Calculated properties

With r2SCAN with spin–orbit coupling, we obtain for CuAuAl2O4 (space group P-6m2) (remark: The undoped crystal's own electrons and holes change the coefficient by 10 μV/K or more up to 10¹⁸ per cm³ at 900 K, and the second set's often at heavier doping and lower temperature too. Those values hang on the gap, and on giving electrons and holes the same relaxation time. r2SCAN usually makes a gap too narrow. HSE06 gives these bands a gap of 2.11 eV) an intrinsic electrical conductivity in the a direction divided by the relaxation time at 600 K of 3.6e-05 ×10¹⁸ per Ω m s and an intrinsic σ/τ along c at 600 K of 3.9e-05 ×10¹⁸ per Ω m s.
Calculations on HgCd4S5 (space group R3m) with HSE06 with spin–orbit coupling yield an intrinsic σ/τ along c at 900 K of 0.00033 ×10¹⁸ per Ω m s.
Calculations on gamma-indium sesquiselenide (space group No. 169) with r2SCAN with spin–orbit coupling yield an intrinsic σ/τ along c at 900 K of 0.00063 ×10¹⁸ per Ω m s.
Calculations on nevskite (bismuth monoselenide) with HSE06 with spin–orbit coupling yield an intrinsic σ/τ along c at 300 K of 1.2 ×10¹⁸ per Ω m s, an intrinsic σ/τ along c at 600 K of 1.5 ×10¹⁸ per Ω m s and an intrinsic σ/τ along c at 900 K of 2.9 ×10¹⁸ per Ω m s.
With r2SCAN with spin–orbit coupling, we obtain for Ga4Se3S (space group P63mc) an undoped electrical conductivity over relaxation time at 900 K of 0.00066 ×10¹⁸ per Ω m s.
Calculations on Ba3C3CoN3 (space group No. 176) with HSE06 with spin–orbit coupling yield an intrinsic electrical conductivity in the a direction divided by the relaxation time at 600 K of 8.8e-05 ×10¹⁸ per Ω m s, an intrinsic electrical conductivity in the a direction divided by the relaxation time at 900 K of 0.0059 ×10¹⁸ per Ω m s, an intrinsic σ/τ along c at 600 K of 0.00013 ×10¹⁸ per Ω m s and an intrinsic σ/τ along c at 900 K of 0.011 ×10¹⁸ per Ω m s.
Calculations on Bi2Ge3S6 (space group No. 12) with r2SCAN with spin–orbit coupling (remark: The undoped crystal's own electrons and holes change the coefficient by 10 μV/K or more up to 10¹⁸ per cm³ at 300 K, up to 10¹⁹ at 600 K and up to 10²⁰ at 900 K, and the second set's often at heavier doping and lower temperature too. Those values, of which some even have their sign reversed, hang on the gap, and on giving electrons and holes the same relaxation time. r2SCAN usually makes a gap too narrow. HSE06 gives these bands a gap of 0.38 eV) yield an electrical conductivity divided by relaxation time (undoped, third-best conducting axis, 300 K) of 0.028 ×10¹⁸ per Ω m s, an electrical conductivity divided by relaxation time (undoped, third-best conducting axis, 600 K) of 0.35 ×10¹⁸ per Ω m s and an electrical conductivity divided by relaxation time (undoped, third-best conducting axis, 900 K) of 1.1 ×10¹⁸ per Ω m s.
With HSE06 with spin–orbit coupling, we obtain for Ag3InAl2Se6 (silver indium aluminum selenide) (space group No. 82) an intrinsic electrical conductivity in the a direction divided by the relaxation time at 900 K of 0.00011 ×10¹⁸ per Ω m s and an intrinsic σ/τ along c at 900 K of 0.00011 ×10¹⁸ per Ω m s.
Calculations on Bi3SbSe6 (space group No. 11) with r2SCAN with spin–orbit coupling (remark: The undoped crystal's own electrons and holes change the coefficient by 10 μV/K or more up to 10¹⁸ per cm³ at 600 K and up to 10¹⁹ at 900 K, and the second set's often at heavier doping and lower temperature too. Those values, of which some even have their sign reversed, hang on the gap, and on giving electrons and holes the same relaxation time. r2SCAN usually makes a gap too narrow. HSE06 gives these bands a gap of 0.86 eV) yield an electrical conductivity per relaxation time σ/τ of the undoped material in its most conductive direction at 300 K of 1.8e-05 ×10¹⁸ per Ω m s and an undoped electrical conductivity over relaxation time along the second principal axis at 300 K of 8.9e-06 ×10¹⁸ per Ω m s.
Calculations on InAl3Te4 (indium aluminum telluride) (space group No. 186) with r2SCAN with spin–orbit coupling (remark: The undoped crystal's own electrons and holes change the coefficient by 10 μV/K or more up to 10¹⁸ per cm³ at 900 K, and the second set's often at heavier doping and lower temperature too. Those values hang on the gap, and on giving electrons and holes the same relaxation time. r2SCAN usually makes a gap too narrow. HSE06 gives these bands a gap of 1.27 eV) yield an undoped electrical conductivity over relaxation time at 600 K of 0.00046 ×10¹⁸ per Ω m s and an undoped electrical conductivity over relaxation time at 900 K of 0.020 ×10¹⁸ per Ω m s.
Calculations on alpha-FeP4 (space group P21/c) with r2SCAN with spin–orbit coupling (remark: The undoped crystal's own electrons and holes change the coefficient by 10 μV/K or more up to 10¹⁸ per cm³ at 900 K, and the second set's often at heavier doping and lower temperature too. Those values hang on the gap, and on giving electrons and holes the same relaxation time. r2SCAN usually makes a gap too narrow) yield an electrical conductivity per relaxation time σ/τ of the undoped material in its most conductive direction at 600 K of 7.8e-05 ×10¹⁸ per Ω m s, an undoped electrical conductivity over relaxation time along the second principal axis at 600 K of 7.1e-05 ×10¹⁸ per Ω m s and an undoped electrical conductivity over relaxation time along the second principal axis at 900 K of 0.0064 ×10¹⁸ per Ω m s.
Calculations on AsBi3S6 (space group No. 36) with HSE06 with spin–orbit coupling yield an intrinsic electrical conductivity in the a direction divided by the relaxation time at 600 K of 1.8e-05 ×10¹⁸ per Ω m s, an undoped conductivity σ along lattice vector b divided by scattering time τ at 600 K of 2.8e-05 ×10¹⁸ per Ω m s and an intrinsic σ/τ along c at 600 K of 3.1e-05 ×10¹⁸ per Ω m s.